Computed values

(100)-oriented AgAu4Pd4 surface [I4/mmm, no. 139], thickness t = 16.9 Å
functional: DFT (PBEsol)
work function Φ: 5.1 eV